Computed values

[B3LYP] Pt7IrO15F in P3_1, #144: density = 12.28 g/cm^3, decomposition energy ΔEd (compound minus competing phases) = 127 meV per atom
[HSE06 hybrid DFT] NaMg3AlTe5 in P2_13, #198: calculated minimum direct band gap = 2.97 eV
[r2SCAN meta-GGA] CoHf3Te6 in R-3, #148: elastic shear modulus = 34 GPa, Young's modulus E = 81 GPa
[r²SCAN+rVV10] CaLaMgFeO6 in Pc: K0 = 163 GPa